| Formula | Case | Theory | Remark | Length of the new N-Ga bond in the product [Å] |
|---|---|---|---|---|
| GaN(0001) at θ(Cl) = 0.75 ML with respect to top-layer Ga | ligand transfer Cl* + H(Me2amd) → Me2amd* + HCl (Me2amd = N,N'-dimethylacetamidinate), which hands Me2amd to a top Ga atom (originally bonded to 3 N and 2 Cl), in-plane supercell area: 1.05 nm2 | r2SCAN+rVV10 | the polar slab has an unscreened field | 1.92 |